Within PBEsol+U+V (U and V by linear response), MgAlCrO4 spinel [Imma] (element: Cr) is found to have a PBEsol+U+V max. site moment of 2.49 μB. CrMoO4 [Cmmm] (element: Mo) was studied in PBEsol+U+V (U and V by linear response), where its PBEsol+U+V max. site moment equals 2.51 μB. Fe3TiO6 [P1] (element: Fe) was studied in PBEsol+U+V (U and V by linear response), where its PBEsol+U+V max. site moment equals 3.88 μB. Within PBEsol+U+V (U and V by linear response), Ag2Mn3O8 [C2] (element: Mn) is found to have a PBEsol+U+V max. site moment of 2.86 μB. Sr2CrVO6 [Fm-3m] (element: Cr) was studied in PBEsol+U+V (U and V by linear response), where its PBEsol+U+V max. site moment equals 2.39 μB. Within PBEsol+U+V (U and V by linear response), nickel oxyhydroxide (NiO(OH)) [Cm] (element: Ni) is found to have a PBEsol+U+V max. site moment of 1.19 μB. Within PBEsol+U+V (U and V by linear response), CrWCl6 [P-62m] (element: W) is found to have a PBEsol+U+V max. site moment of 2.83 μB. CuFeCl4 [C2/c] (element: Cu) was studied in PBEsol+U+V (U and V by linear response), where its PBEsol+U+V max. site moment equals 3.59 μB.